Simulation summary

formula & symmetry & system & functional & result \\
\hline
monoclinic Pd3PtSiGe3 & Pm & (001)-plane biaxial strain: -1% & GGA-PBE & maximum first-shell bond length around germanium 2.940 Å; lattice strain perpendicular to the (001) planes 1.091 % \\
SnGeSSe & P21/m & -1% biaxial strain in the (001) plane & rev-vdW-DF2 & maximum first-shell bond length around germanium 2.634 Å \\
monoclinic ordered Sn0.2Ge0.8Se0.2Te0.8 & Cm & (100)-plane biaxial strain: -2% & r2SCAN+rVV10 & maximum first-shell bond length around germanium 3.143 Å; lattice strain perpendicular to the (100) planes 2.006 % \\
ZrTiSiGe & Pmm2 & +3% uniaxial strain along [100] & GGA-PBEsol & maximum first-shell bond length around germanium 2.983 Å; mean ε_trans -1.085 % \\
Ge3Si5 & Cm & at 6 GPa & r²SCAN & maximum first-shell bond length around germanium 2.394 Å; volume change -5.790 % \\
monoclinic GeSi11 & Cm & (001)-plane biaxial strain: +3.6% & GGA-PBE & maximum first-shell bond length around germanium 2.488 Å; lattice strain perpendicular to the (001) planes -2.031 % \\
monoclinic ordered Ge0.25Si0.75 & C2/m & uniaxial [100] strain of +0.75% & GGA-PBE & maximum first-shell bond length around germanium 2.451 Å; mean ε_trans -0.127 % \\
monoclinic ordered Sn0.5Ge0.5Se2 & P2_1/c & uniaxial [010] strain of +0.8% & GGA-PBEsol & maximum first-shell bond length around germanium 2.797 Å; mean ε_trans -0.221 % \\
orthorhombic Si2GeO6 & C222 & (001)-plane biaxial strain: +2% & r²SCAN & maximum first-shell bond length around germanium 1.732 Å; lattice strain perpendicular to the (001) planes -2.532 % \\
monoclinic ordered Li2Mg0.5Zn0.5Si0.5Ge0.5O4 & Pm & at p = 3 GPa & GGA-PBEsol & maximum first-shell bond length around germanium 1.769 Å; volume change -3.066 % \\
monoclinic In2GeSiO7 & Cm & (100)-plane biaxial strain: -0.8% & GGA-PBEsol & maximum first-shell bond length around germanium 1.756 Å; lattice strain perpendicular to the (100) planes 0.836 % \\
GeSi2N4 & Cc & -1% biaxial strain in the (001) plane & GGA-PBE & maximum first-shell bond length around germanium 1.853 Å; lattice strain perpendicular to the (001) planes 0.583 % \\
alpha-germanium selenide & - & (100)-plane biaxial strain: -3% & rev-vdW-DF2 & maximum first-shell bond length around germanium 2.595 Å; lattice strain perpendicular to the (100) planes 0.798 % \\
orthorhombic ordered Sn0.125Si0.375Ge0.5 & Amm2 & - & GGA-PBE & maximum first-shell bond length around germanium 2.611 Å \\
GeAs2S2Te2 & Imm2 & at 1 GPa & r²SCAN & maximum first-shell bond length around germanium 2.227 Å; volume change -2.488 % \\
orthorhombic SnSi5Ge6 & Pmm2 & - & GGA-PBEsol & maximum first-shell bond length around germanium 2.610 Å \\
monoclinic ordered Ge0.75Si0.25O2 & P2/m & uniaxial [001] strain of +0.8% & GGA-PBE & maximum first-shell bond length around germanium 1.967 Å; mean ε_trans -0.238 % \\
Ni2GeSi & Pmn21 & +2% uniaxial strain along [010] & GGA-PBEsol & maximum first-shell bond length around germanium 2.756 Å; mean ε_trans -0.756 % \\
monoclinic ordered Sn0.4Ge0.6Te & C2/m & (001)-plane biaxial strain: +1% & GGA-PBEsol & maximum first-shell bond length around germanium 3.036 Å; lattice strain perpendicular to the (001) planes -0.607 % \\
monoclinic ordered GeS0.25Se0.75 & Pm & at p = 8 GPa & rev-vdW-DF2 & maximum first-shell bond length around germanium 2.568 Å; volume change -15.15 % \\
orthorhombic IrNbGe & Pnma & (001)-plane biaxial strain: +1.5% & GGA-PBE & maximum first-shell bond length around germanium 2.858 Å; lattice strain perpendicular to the (001) planes -1.159 % \\
orthorhombic platinum monogermanide & - & (001)-plane biaxial strain: -1.2% & GGA-PBEsol & maximum first-shell bond length around germanium 2.651 Å; lattice strain perpendicular to the (001) planes 1.398 % \\
monoclinic WGeSi & Pm & (001)-plane biaxial strain: +2% & GGA-PBE & maximum first-shell bond length around germanium 2.789 Å; lattice strain perpendicular to the (001) planes -0.659 % \\
orthorhombic ordered Sn0.5Ge0.5 & Fmmm & - & r²SCAN & maximum first-shell bond length around germanium 2.822 Å \\
orthorhombic ordered Si1.5Ge0.5C & Imm2 & (001)-plane biaxial strain: -3% & GGA-PBEsol & maximum first-shell bond length around germanium 2.370 Å; lattice strain perpendicular to the (001) planes 2.256 % \\
orthorhombic ZnGePAs & I2_12_12_1 & uniaxial [010] strain of -1% & GGA-PBE & maximum first-shell bond length around germanium 2.456 Å; mean ε_trans 0.313 % \\
Na2CoGeO4 & Pmn21 & - & GGA-PBEsol & maximum first-shell bond length around germanium 1.793 Å \\
monoclinic Ni3CoGeSi3 & Pm & (010)-plane biaxial strain: +3% & r²SCAN & maximum first-shell bond length around germanium 2.643 Å; lattice strain perpendicular to the (010) planes -4.880 % \\
orthorhombic VTiSiGe & Pmm2 & - & GGA-PBE & maximum first-shell bond length around germanium 2.848 Å \\
monoclinic ReNbGe2Si2 & Cm & (001)-plane biaxial strain: -0.5% & GGA-PBEsol & maximum first-shell bond length around germanium 2.714 Å; lattice strain perpendicular to the (001) planes 0.294 % \\
PdNiGeSi & Pm & +1.6% uniaxial strain along [100] & GGA-PBEsol & maximum first-shell bond length around germanium 2.795 Å; mean ε_trans -0.780 % \\
monoclinic ordered Sn0.25Ge0.75Te & C2/m & uniaxial [100] strain of -1.2% & r²SCAN & maximum first-shell bond length around germanium 3.080 Å; mean ε_trans 0.346 % \\